Simulation summary

Within r2SCAN+rVV10, a free-standing (001) slab of polar orthorhombic (Pca21) HfO2 with 6 cation layers (bulk polarization along c, 1×2 supercell, OH⁻ on the positive termination and H⁺ on the negative one, each at a coverage of 2 per 52 Å² cell) (remark: not checked against measurements; rough, as the bare film leaves this phase) is found to have a H2O adsorption energy per pair of charges placed on the faces, relative to the clean slab (negative if exothermic) of -1.352 eV. Within LDA on r2SCAN+rVV10 geometries, an unsupported 2-cation-layer ZrO2 (110) slab cleaved from the tetragonal P42/nmc phase (hkl in the 3.6 × 3.6 × 5.2 Å cell setting, O → 2 F substitution at a coverage of 2 per 26 Å² on each surface) (remark: not checked against measurements; the film left that phase as it relaxed, and what it became depends on the search; the bare film was held to its symmetry) is found to have a total-energy change per oxygen atom of the bare film replaced by 2 F, with uptake of HF and release of H2O (exothermic if negative) of -3.592 eV. Within PBEsol on r2SCAN+rVV10 geometries, an unsupported 8-cation-layer Hf0.5Zr0.5O2 (112) slab cleaved from the tetragonal P42/nmc phase (indices based on a 3.6 × 3.6 × 5.2 Å unit cell, alternating Hf/Zr layers, 1 substitution(s) of 2 Cl for one O per 37 Å² on each side) (remark: not checked against measurements; the film left that phase as it relaxed, and what it became depends on the search; rough, as the bare film leaves this phase) is found to have a total-energy change per oxygen atom of the bare film replaced by 2 Cl, with uptake of HCl and release of H2O (exothermic if negative) of -2.414 eV. a (0001) slab in vacuum with 4 cation layers cleaved from bulk wurtzite GaN (space group P6_3mc) (2×2 supercell, 3 F⁻ adsorbed on the positive surface and as many H⁺ on the negative surface per 35 Å² cell) was studied in r2SCAN+rVV10 (remark: not checked against measurements; rough, as the bare film leaves this phase), where its HF adsorption energy per pair of charges placed on the faces, relative to the clean slab (negative if exothermic) equals -3.553 eV. a (0001) slab in vacuum with 6 cation layers cleaved from bulk wurtzite ZnO (space group P6_3mc) (2×2 supercell, 2 Cl⁻ adsorbed on the positive surface and as many H⁺ on the negative surface per 36 Å² cell) was studied in r2SCAN+rVV10 (remark: not checked against measurements; rough, as the bare film leaves this phase), where its HCl adsorption energy per pair of charges placed on the faces, relative to the clean slab (negative if exothermic) equals -3.605 eV.